Calculated properties

| Compound | Space group | System | Functional | Remark | Result |
|---|---|---|---|---|---|
| indium monotelluride | Fm-3m, cubic | tellurium-site selenium, sublattice concentration 1/16 | DFT (r2SCAN) | - | D(E) averaged from about 0.4 eV below to about 0.4 eV above E<sub>F</sub> 0.431 states/eV per atom |
| In3GaP3As | Amm2 | neutral Ga-on-As antisite, 32-atom cell, from the pure elements | rev-vdW-DF2 | doubtful: it includes the strain energy of another functional's geometry | formation energy E<sub>f</sub> 1.8 eV |
| PtNi<sub>3</sub>Co<sub>2</sub>Cr<sub>2</sub> | Fmmm, orthorhombic | - | DFT (PBEsol) | doubtful | avg. distance from Ni to its 12 NNs 2.519 angstrom |
| RbTlIn2I4 | P2/m | - | optB88-vdW | doubtful | electron effective mass 0.33 m0 |
| (100) Rh<sub>2</sub>Mg<sub>2</sub>Si surface | P4/mbm, tetragonal | 12.1 Å thick | r²SCAN+SOC | doubtful: it includes the strain energy of another functional's geometry | surface energy 1.9 J m-2 |
| CrBaS<sub>2</sub> | P4/nmm, tetragonal | barium-site cesium, sublattice concentration 1/8 | PET-OMat-S (machine-learned potential) | - | substitution energy E<sub>sub</sub> 1.7 eV |
| Cd<sub>3</sub>PbS<sub>4</sub> | Pm, monoclinic | - | r²SCAN+rVV10 | - | calculated widest gap in the density of states around E<sub>F</sub> 1.461 eV; calculated HOMO-LUMO gap 1.461 eV |
| (001) BiPdTe surface | P2<sub>1</sub>3, cubic | 6.6 Å thick | hybrid DFT (HSE06) | - | calculated lowest direct bandgap 0.766 eV |